Simulation summary

RPBE + dilute-defect thermodynamics gives Al3Ni5 (space group No. 65) (0.2 at.% Ni excess, a < b) (remark: the same calculation in r2SCAN missed its lab check on diffusion in compounds) an effective activation energy at 300 °C of diffusion by the Al vacancy, formation plus migration (along b) of 3.01 eV, an effective activation energy at 300 °C of diffusion by the Ni vacancy, formation plus migration (along b) of 2.29 eV and an effective activation energy at 300 °C of diffusion by the Ni interstitial, formation plus migration (along b) of 3.60 eV.

r2SCAN predicts that an O atom (bonded to 2 In and 1 Ga; 2.72 Å from the defect) at interstitial H (charge -1; as H on metal; nearest metals In at 1.8 Å, In at 1.9 Å, Zn at 3.1 Å, In at 3.3 Å and Ga at 3.3 Å) in a-InGaZnO (In:Ga:Zn = 4:1:1) (remark: such values missed their lab check; a learned potential made the glass; usually not the lowest form at this charge) has a quadrupole coupling C_Q of ¹⁷O of 3.69 MHz and a field-gradient asymmetry η of 0.33.

RPBE//r²SCAN+rVV10 predicts that the reaction SiH2(NEt2)2 → SiH(NEt2)2* + H* (SiH2(NEt2)2 = bis(diethylamino)silane) on bare molybdenum(110) (in-plane cell area 1.12 nm²) (remark: not checked against measurements) has a reaction energy (from the separated reactants to the adsorbed products) of -1.22 eV.

r²SCAN+rVV10 gives Pca2₁ ZrO2 with 6.25% Tb on cation sites, compensated by vacancies on 1.56% of O sites (zero stress, single Zr30Tb2O63 SQS, single domain, axis 1 ∥ long axis, axis 3 ∥ P (fluorite reference)) a clamped-ion piezoelectric constant e33 of 0.61 C/m², an internal-strain part of the piezoelectric constant e33 of -1.84 C/m² and a clamped-ion elastic constant C33 of 421 GPa.

r²SCAN+rVV10 gives OH/Cu2O(111), clean surface (molecular adsorption, coverage 0.81 nm⁻²) (remark: the gap nearly closes, so it's sensitive to the cell and method; distant slab atoms move, so it may depend on the cell's size; the surface is metastable, as it has a lower form) a deformation energy of the surface of 0.35 eV, a deformation energy of the adsorbate of 0.00 eV, an interaction energy of the deformed adsorbate and surface of -3.55 eV, a nonlocal dispersion term of the adsorption energy of -0.10 eV, a zero-point energy change on adsorption of 0.14 eV and a highest harmonic wavenumber of the adsorbate of 3765 cm-1.

r²SCAN+rVV10 predicts that Sr2TiO4:Zr (Ruddlesden-Popper structure, 1 Zr in place of Ti per 4 f.u.) (space group P4/m, zero stress) (remark: not checked against measurements) has a share of O in the valence band edge of 0.97 and a share of Ti in the conduction band edge of 0.95.

r²SCAN + dilute-defect thermodynamics with r²SCAN vibrations gives interstitial Al (Al_i) in LiAl3 (space group No. 221) (aluminum split-interstitial pair centered on an aluminum lattice site, approx. ⟨001⟩-oriented) (remark: not checked against measurements) a log10 of the equilibrium concentration per lattice site at 400 °C (stoichiometric crystal) of -16.7, a log10 of the equilibrium concentration per lattice site at 400 °C (0.2 at.% excess Al) of -16.7 and a log10 of the equilibrium concentration per lattice site at 400 °C (0.2 at.% excess Li) of -16.7.

CCSD(T) with measured sublimation enthalpies gives the reaction Ru(EtCp)(dmpd)(g) + 4 CH3CH(CH3)OH(g) → Ru(s) + 4 CH3C(CH3)O(g) + 7 C2H4(g) (dmpd: 2,4-dimethylpentadienyl) a reaction enthalpy at 298 K of 4.92 eV.